HSE gives Sc on Hf's site next to Zr on Hf's site in monoclinic HfO2 (space group P21/c) (charge +1, spin 1, about C1 symmetry, nucleus: O with 1 Sc at 2.16 Å and 2 Hf at 2.16 to 2.23 Å, with the most spin) a site-projected net spin of p character (PAW sphere) of 0.656 electrons.